Crystal & Space group & Case & Functional & Result \\
\hline
YbPtSi & Pnma, No. 62 & (101)-oriented surface & RPBE & energy of hydrogen adsorption with the revised Perdew–Burke–Ernzerhof (RPBE) functional -0.27 eV; *CH₃ adsorption energy ΔE from RPBE 0.68 eV; E_ads(H) − E_ads(CH₃) (RPBE) -0.95 eV \\
Cs₂BaW₂O₈ & C2/c, No. 15 & - & r2SCAN meta-GGA & electron self-trapping energy 1.22 eV; separation between the self-trapped electron level and the bottom of the conduction band 2.77 eV; depth of the self-trapped electron level on W 2.77 eV \\